According to HSE06, the Gd2 S3 (001) surface (Pnma, no. 62) (7.5 Å thick film) has an electron affinity of 4.98 eV.

According to HSE06, the Co1 Cu2 Ni1 (11-20) surface (P-6m2, no. 187) (7.4 Å thick film) (remark: doubtful: it includes the strain energy of another functional's geometry) has a surface energy of 1.40 J/m².

At the DD-r2SCANH level, the point defect $\mathrm{Si_{O}}$ in B1 BaO (Si doping level: 3.7%) (remark: doubtful: the cells may be in different spin or electronic states, so their differences needn't come from the stated change) shows a calculated widest gap near the Fermi level of 2.093 eV and a calculated gap between filled and empty levels of 2.093 eV. In the lab, undoped BaO (Fm-3m) shows a band gap of 3.8 eV.

At the r2SCAN+D3(BJ) level, the point defect $\mathrm{Gd_{Bi}}$ in rhombohedral Bi$_2$Se$_3$ (R-3m, no. 166) (on 1 of 14 sublattice sites) shows a net spin moment of the cell of 7 μB and a largest spin moment on one atom of 7.025 μB.

According to LDA, Al2 Ni1 Sr1 (R-3m, no. 166) has a density of states within about 0.2 eV of the Fermi level of 0.748 states/eV per atom and a mean Fermi velocity of 4.043 10⁵ m/s.

At the HSEsol level, Ag1 Au1 Zn4 Zr2 (Amm2, no. 38) shows a calculated band gap of 0.00 eV.

According to mBEEF, the point defect $\mathrm{Ga_{Pt}}$ (next to 5 S and 1 Se) in ordered PtS$_{0.75}$Se$_{0.75}$Te$_{0.5}$ (P1, no. 1) (on 1 of 8 sublattice sites) (remark: doubtful: it includes the strain energy of another functional's geometry) has a substitution energy of -0.43 eV.

According to r2SCAN+rVV10, S2 Sr1 (C2/c, no. 15) has a volume of 25.2 Å³ per atom.

At the LDA level, O3 Sn2 (C2/m, no. 12) shows an electron effective mass of 0.30 electron masses.

According to PBEsol, Au1 Mn1 Pd2 (P4/mmm, no. 123) has a density of states within about 0.4 eV of the Fermi level of 0.500 states/eV per atom, a spin polarisation near the Fermi level of 17.74 %, a shear modulus (Hill average) of 74.14 GPa, a Young's modulus (Hill average) of 195.5 GPa, an elastic constant C11 of 242.9 GPa and an elastic constant C12 of 133.9 GPa.

At the PBEsol level, the neutral point defect $\mathrm{Li_{i}}$ in Ca3 Cu1 O6 Rh1 (C2/c, no. 15) (calculated in a cell of 44 atoms) shows a largest shift of a host atom of 0.296 Å.

At the PBEsol level, the neutral point defect $\mathrm{V_{Ge}}$ in Ge1 Mg3 Rh3 (R-3m, no. 166) (calculated in a cell of 28 atoms) shows a density of states within about 0.4 eV of the Fermi level of 0.303 states/eV per atom.

According to r2SCAN, 6H-perovskite NaBa$_3$Ru$_2$O$_9$ (remark: not the ground state) has a largest spin moment on one atom of 1.359 μB.

At the r2SCAN+SOC level, Pd6 Pt2 Rh1 (Immm, no. 71) shows a volume of 14.8 Å³ per atom.

According to LDA, the neutral point defect $\mathrm{S_{Se}}$ (3-fold site) in a sheet of S4 Sb6 Se2 Te3 (30-atom supercell, elemental reference states) (remark: doubtful: it includes the strain energy of another functional's geometry) has a formation energy of -0.07 eV.

According to r2SCAN, the point defect $\mathrm{Au_{Co}}$ in Co1 Ge2 Ir1 Mn2 Ti2 (P-4m2, no. 115) (on 1 of 4 sublattice sites) has a lattice constant a of 4.196 Å, a lattice constant c of 5.905 Å, a mean distance from the doped site to its 8 nearest neighbours of 2.657 Å and a change in volume per atom of 2.566 %.

According to HISS, the (0001) surface of MnFe2Ni2 (R-3m) (12.0 Å film) has a largest spin moment on one atom of 4.105 μB.

At the rev-vdW-DF2 level, the neutral point defect $\mathrm{Hf_{Sb}}$ (next to 3 Hf and 3 Zr) in ordered Hf$_{0.25}$Zr$_{0.75}$Sb$_{0.5}$P$_{0.5}$ (P3m1, no. 156) (32-atom supercell, elemental reference states) (remark: doubtful: it includes the strain energy of another functional's geometry) shows a formation energy of 4.27 eV.

At the r2SCAN level, the neutral point defect $\mathrm{Fe_{V}}$ in Fe1 Ir1 V6 (Pm-3, no. 200) (calculated in a cell of 32 atoms) (remark: doubtful) shows a mean outward shift of the defect site's first shell of neighbours of -0.004 Å and a largest shift of a host atom of 0.017 Å.

At the rVV10 level, ordered Sb$_2$SSe$_{0.5}$Te$_{1.5}$ (Cm, no. 8) shows an electron effective mass of 0.50 electron masses.

At the PBEsol level, S1 Se2 Zn3 (Cc, no. 9) shows an electron effective mass of 0.12 electron masses.

At the MS-PBEl level, As1 Ge1 Ni5 (P4/mmm, no. 123) shows a density of states within about 0.4 eV of the Fermi level of 0.543 states/eV per atom.

At the HSE06 level, the (110) surface of Pu (Fddd) (10.3 Å film) shows a work function of 3.23 eV.

According to MS-PBEl, Ni2Ge (P63/mmc) has a density of states within about 0.4 eV of the Fermi level of 0.559 states/eV per atom.